Simulation summary

r2SCAN+rVV10 predicts that tetragonal Cs2SnI5Cl (space group I4mm, #107) has a field gradient Vzz (Cs) of 1.16 ×10²¹ V/m², a field gradient's asymmetry (Cs) of 0.05, a quadrupole coupling size (Cs) of 0.096 MHz, a highest NQR line (Cs) of 0.021 MHz, a field gradient Vzz (Sn) of 0.122 ×10²¹ V/m² and a field gradient's asymmetry (Sn) of 0.00.
r²SCAN predicts that tetragonal CrMnNi2 (space group I-4m2, #119) has a plasma frequency of 3.69 eV, a rms Fermi velocity of 2.47 ×10⁵ m/s, a resistivity times mean free path of 12.0 ×10⁻¹⁶ Ω m², a lowest plasma frequency of 3.34 eV, a highest plasma frequency of 4.31 eV and a resistivity times mean free path along best axis of 10.6 ×10⁻¹⁶ Ω m².
r²SCAN gives Ca2Ir2Al (space group Immm) a wavelength (dip in reflectance) of 440 nm and a reflectance (dip in reflectance) of 40 %.
r2SCAN+U gives Ce2FeO5 (space group Pnma) a mean Bader charge (Ce) of 2.32 e, a mean Bader charge (Fe) of 1.84 e and a mean Bader charge (O) of -1.30 e.
r²SCAN predicts that Sc2NiCu (space group Fm-3m) has a plasma frequency of 5.71 eV, a rms Fermi velocity of 5.45 ×10⁵ m/s and a resistivity times mean free path of 8.38 ×10⁻¹⁶ Ω m².
r²SCAN predicts that hexagonal Sc3RhZn3Ge2 (space group P-62m, #189) has an energy of formation of -0.7 eV/atom.
r²SCAN predicts that Zr3Co6Ge2 (space group Im-3m) has a site moments (Zr) of -0.15 μB, a site moments (Co) of 1.62 μB and a site moments (Ge) of 0.03 μB.
r2SCAN+rVV10 gives orthorhombic Sb2Se (space group Cmm2, #35) an interband ε2 (3 eV) of 13 and an interband ε2 (5 eV) of 4.1.
r²SCAN gives monoclinic La2Y3Sn2 (space group C2/m, #12) a net moment of 0.0 μB/atom.
r2SCAN+rVV10 gives Ag2HgGeTeSe3 (space group Cm) a bulk modulus of 38 GPa.
r2SCAN+rVV10 gives triclinic C8H16F4O2Te (space group P-1, #2) a distance to the next valence band of 0.17 eV.
HSE gives monoclinic Na3Cr3TaS8 (space group C2/m, #12) a calculated least direct gap of 0.37 eV.
r²SCAN gives orthorhombic Y3CBi (space group Cmcm, #63) a shear modulus of 44.7 GPa, a Young's modulus of 112 GPa, a Poisson ratio of 0.25, a density of 6.65 g/cm³, a hydrostatic bulk modulus of 72.1 GPa and a universal anisotropy index of 0.46.
HSE gives Ce5PaN6 (space group C2/m) a calculated band gap of 0.0 eV.
r2SCAN+rVV10 gives rhombohedral InSnSbSe (space group R3m, #160) a plasma frequency of 0.93 eV, a rms Fermi velocity of 3.91 ×10⁵ m/s, a resistivity times mean free path of 287 ×10⁻¹⁶ Ω m², a lowest plasma frequency of 0.44 eV, a highest plasma frequency of 1.09 eV and a resistivity times mean free path along best axis of 206 ×10⁻¹⁶ Ω m².
r²SCAN predicts that cubic Pd6Ag2B (space group Fm-3m, #225) has a nearest neighbours (Pd–B) of 2.07 Å and a nearest neighbours (Pd–Ag) of 2.86 Å.